Simulation summary

SevenNet-l3i5 (machine-learned potential) gives a neutral Ta vacancy in Ta2Nb (I4/mmm) (27-atom cell, Nb-rich) a ΔE$_f$ of 2.82 eV.
LDA predicts that a neutral indium vacancy (VIn) (6-fold site) in SnGeIn$_4$Se$_8$ (R3m) (vs. pure elements, 28 atoms/cell) (remark: doubtful: it includes the strain energy of another functional's geometry) has a ΔE$_f$ of 1.65 eV.
r²SCAN gives the (001) surface of InAu2SnBi (C2/m) (8.1 Å film) a surface energy γ of 0.35 J/m².
PET-OMat-S (machine-learned potential) gives Ge substituting for Ga in MgGa2SnAs4 (I-42m) (1 in 8) a substitution energy of 0.86 eV.
r²SCAN gives a neutral niobium vacancy (VNb) (site 2 of 6) in Nb$_3$Te$_5$ (P1) (32-atom supercell) a mean outward relaxation of the nearest neighbours around the defect of -0.079 Å and a max. displacement of host atoms of 0.202 Å.
rev-vdW-DF2 predicts that substitutional germanium on the aluminum site (GeAl) in AlCu$_2$Ni (I4/mmm) (x_Ge = 20%) has an average DOS within approximately ±0.4 eV of the Fermi level of 0.415 states/eV per atom.
CAM-B3LYP predicts that substitutional vanadium on the zirconium site (site 2 of 2) in Zr$_3$Mg$_2$O$_8$ (C2/m) (on 1 of 6 sublattice sites) has a calculated E$_{LUMO}$ − E$_{HOMO}$ of 6.463 eV, a total spin moment m$_s$ of the cell of 1 μ_B and a largest single-site spin moment (m$_{max}$) of 0.846 μ_B.
HSE06 gives substitutional selenium on the sulfur site (SeS) in NaKS (Pnma) (on 1 of 8 sublattice sites) a calculated max. energy gap near E$_F$ of 3.486 eV and a calculated E$_{LUMO}$ − E$_{HOMO}$ of 3.486 eV.
PBEsol predicts that substitutional indium on the tin site (InSn) in SnPt$_7$ (Fm$\bar{3}$m) (on 1 of 4 sublattice sites) has an average DOS within approximately ±0.4 eV of the Fermi level of 0.995 states/eV per atom.
WC gives a neutral Nb vacancy (4-fold site) in ZnTiNb2O8 (P2) (24-atom cell) a calculated max. energy gap near E$_F$ of 1.875 eV and a calculated E$_{LUMO}$ − E$_{HOMO}$ of 0.000 eV.
r²SCAN gives V2Ni3 (Cmcm) an average DOS within approximately ±0.2 eV of the Fermi level of 0.827 states/eV per atom, a spin polarization around the Fermi energy of 6.16 % and a largest single-site spin moment (m$_{max}$) of 0.735 μ_B.
PET-OMat-S (machine-learned potential) gives the (101) facet of InRh$_2$Ta$_2$ (I4/mmm) (9.3 Å slab) a surface energy γ of 2.11 J/m².
PBEsol predicts that AlPd$_3$Ni$_4$ (Fmmm) has a magnetic moment per atom of 0.26 μB per atom.
PBEsol gives a neutral Zn-on-Pt antisite in PtZn7 (Fm-3m) (32-atom cell, Zn-rich) a ΔE$_f$ of 0.38 eV.
LDA predicts that AgCu4Al3 (P3m1) has an average DOS within approximately ±0.4 eV of the Fermi level of 0.286 states/eV per atom.
WC gives the (001) facet of PuSb (Fm$\bar{3}$m) (9.2 Å slab) (remark: doubtful: it includes the strain energy of another functional's geometry) a surface energy γ of 0.74 J/m².
WC predicts that rock-salt InSe (Fm$\bar{3}$m) has an average DOS within approximately ±0.4 eV of the Fermi level of 0.433 states/eV per atom.
r²SCAN gives the (11$\bar{2}$0) facet of PtCaP (P$\bar{6}$m2) (10.0 Å slab) a surface energy γ of 1.23 J/m².
r²SCAN gives the (110) facet of ZnLaCa (I4mm) (5.1 Å slab) an average nearest-neighbor distance of 3.012 Å, a film thickness measured between the outermost atomic centers of 2.673 Å and a minimum atomic pair distance r$_{min}$ of 2.963 Å.
r²SCAN gives SnTlTi (P2$_1$/m) an average DOS within approximately ±0.4 eV of the Fermi level of 0.528 states/eV per atom.
r²SCANh gives FeCr$_3$Mn$_2$O$_8$ (R$\bar{3}$m) a calculated max. energy gap near E$_F$ of 1.954 eV, a calculated E$_{LUMO}$ − E$_{HOMO}$ of 1.954 eV and a largest single-site spin moment (m$_{max}$) of 4.149 μ_B.
r²SCAN+SOC predicts that the (001) surface of TaRh2 (I41/amd) (12.0 Å film) has an average DOS within approximately ±0.2 eV of the Fermi level of 0.527 states/eV per atom.
r²SCAN gives CoCr$_2$ (I4/mmm) a lattice parameter along the a axis of 2.423 Å and a unit cell dimension c of 11.12 Å.
r²SCAN+SOC predicts that substitutional indium on the iridium site (InIr) in A15 IrMo$_3$ (on 1 of 8 sublattice sites) has an average DOS within approximately ±0.4 eV of the Fermi level of 0.974 states/eV per atom.